DFT results

DFT-HSE06 predicts that Rh₂CrGe (P4/mmm) has a computed E_g of 0.0 eV.
DFT-HSE06 predicts that Na3NpO4 (Fmmm) has a computed E_g of 3.2 eV.
DFT-HSE06 predicts that Cs₂Pt₃Se₄ (Fmmm) has a computed E_g of 2.2 eV.
DFT-HSE06 gives PbVSbO₆ (P312) a computed E_g of 1.6 eV.
DFT-HSE06 predicts that K₃PmSm₂O₆ (C2/m) (remark: 4f levels left out) has a computed E_g of 5.3 eV.
DFT-HSE06 predicts that C₁₆H₂₄CoN₆O₁₂ (P-1) has a computed E_g of 3.8 eV.
DFT-HSE06 gives KLi₂AsS₄ (I-42m) a computed E_g of 3.0 eV.
DFT-HSE06 predicts that FeSnF₄ (C2/c) has a computed E_g of 2.4 eV.
DFT-HSE06 predicts that PrNdO₂Br₂ (P4mm) (remark: 4f levels left out) has a computed E_g of 5.6 eV.
DFT-r2SCAN gives La₂Ir₄PdAs₃ (P-4m2) a computed E_g of 0.0 eV.
DFT-r2SCAN gives La2Pt15Au2 (R-3m) a computed E_g of 0.0 eV.
DFT-HSE06 gives C₁₀H₁₀N₁₂NiO₂ (P2₁/c) a computed E_g of 3.8 eV.
DFT-HSE06 predicts that Na2TlAgBr6 (R3) has a computed E_g of 1.3 eV.
DFT-HSE06 predicts that Cd3BeTe4 (P-43m) has a computed E_g of 2.1 eV.
DFT-r2SCAN predicts that HfZr3C2Sb2 (P3m1) has a computed E_g of 0.0 eV.
DFT-HSE06 gives La4SiSe2S (P2/m) a computed E_g of 0.0 eV.